LiSCN (lithium thiocyanate) (C2/m) / r2SCAN+rVV10 / density 1.68 g/cm³ / energy above competing phases 149 meV/atom / cohesive energy 4.73 eV/atom
Sr2ZnO2Cl2 (I4/mmm) / r2SCAN+rVV10 / density 4.60 g/cm³ / energy above competing phases -1 meV/atom / cohesive energy 4.62 eV/atom
CaCd2 (Imma) / r²SCAN / density 5.62 g/cm³ / energy above competing phases -41 meV/atom / cohesive energy 1.78 eV/atom / states at Fermi level 0.55 per eV per atom
AcVO4 (I41/amd) / r²SCAN / density 5.79 g/cm³ / cohesive energy 6.55 eV/atom
rock-salt LuTe (Fm-3m) / r²SCAN / density 9.21 g/cm³ / cohesive energy 4.53 eV/atom / states at Fermi level 0.54 per eV per atom
CaTe3 (Im-3m) / r2SCAN+rVV10 / density 5.40 g/cm³ / energy above competing phases 109 meV/atom / cohesive energy 3.29 eV/atom / states at Fermi level 0.31 per eV per atom
Cs6OS2 (Fm-3m) / r2SCAN+rVV10 / density 4.59 g/cm³ / energy above competing phases 20 meV/atom / cohesive energy 2.75 eV/atom
AsCu2S4Sb (P21/c) / r²SCAN / density 4.68 g/cm³ / energy above competing phases 35 meV/atom / cohesive energy 3.39 eV/atom
Bi2ClSe4Y (C2/m) / r2SCAN+rVV10 / density 6.54 g/cm³ / energy above competing phases 85 meV/atom / cohesive energy 3.79 eV/atom
NbSbSi (P4/nmm) / r²SCAN / density 7.35 g/cm³ / energy above competing phases -32 meV/atom / states at Fermi level 0.15 per eV per atom
Ba2CeO6Zr (C2/m) / r²SCAN / density 6.25 g/cm³ / energy above competing phases 12 meV/atom / cohesive energy 6.58 eV/atom
BaBiSe (P4/nmm) / PBE / density 6.41 g/cm³ / energy above competing phases 272 meV/atom / cohesive energy 3.46 eV/atom / states at Fermi level 1.11 per eV per atom
Ga3ScZn2 (P4mm) / r²SCAN / density 6.57 g/cm³ / energy above competing phases 38 meV/atom / cohesive energy 2.89 eV/atom / states at Fermi level 0.24 per eV per atom
Ca2(O2)F2 (P-3m1) / r²SCAN / density 3.05 g/cm³ / energy above competing phases 92 meV/atom / cohesive energy 5.05 eV/atom
BCs3P2 (C2/c) / r2SCAN+rVV10 / density 3.62 g/cm³ / energy above competing phases -128 meV/atom / cohesive energy 3.21 eV/atom [experiment: BCs3P2 (monoclinic): density 3.548 g/cm³ (single crystal, X-ray density)]
Y2(CO3)2(SO4) (Fdd2) / r²SCAN / density 3.66 g/cm³ / energy above competing phases 30 meV/atom / cohesive energy 6.02 eV/atom
Cl3CuLa3 (Pm-3m) / r2SCAN+rVV10 / density 4.79 g/cm³ / cohesive energy 4.65 eV/atom / states at Fermi level 0.902 per eV per atom
LiMn3N (Pm-3m) / r²SCAN / density 4.93 g/cm³ / energy above competing phases 90 meV/atom / cohesive energy 3.48 eV/atom / states at Fermi level 0.47 per eV per atom
O8S3Zn3 (C2) / r²SCAN / density 3.43 g/cm³ / cohesive energy 4.00 eV/atom
trigonal lanthanum scandium borate / r²SCAN / density 3.80 g/cm³ / energy above competing phases -6 meV/atom / cohesive energy 7.04 eV/atom [experiment: LaSc3(BO3)4 (phase not stated): density 3.8 g/cm³ (single crystal)]
Ac2Ga4Hg3Sn (P-4m2) / r²SCAN / density 9.95 g/cm³ / energy above competing phases 27 meV/atom / cohesive energy 2.78 eV/atom / states at Fermi level 0.22 per eV per atom
GaPtZn (F-43m) / r²SCAN / density 10.61 g/cm³ / energy above competing phases 35 meV/atom / cohesive energy 3.87 eV/atom / states at Fermi level 0.37 per eV per atom
CaO (calcium oxide) (P63/mmc) / r2SCAN+rVV10 / density 3.40 g/cm³ / energy above competing phases 58 meV/atom / cohesive energy 5.75 eV/atom [experiment: CaO (Fm-3m): density 3.35 g/cm³ (theoretical density), cohesive energy 1061 kJ/mol, or 5.498 eV per atom]
CsSbZn (P21/c) / r²SCAN / density 4.68 g/cm³ / energy above competing phases 39 meV/atom / cohesive energy 2.04 eV/atom